Calculated properties

Crystal	Case	Functional	Remark	Quadrupole interaction constant C_Q of the ⁷¹Ga nucleus [MHz]
amorphous gallium zinc oxide with an atomic Ga:Zn ratio of 2:1	Ga atom (bonded to 4 O at 1.84 to 1.86 Å) (the higher in coupling of 2 such), defect-free, quenched sample 3	LAK on r²SCAN geometries	such values missed their lab check; a learned potential made the glass	8.0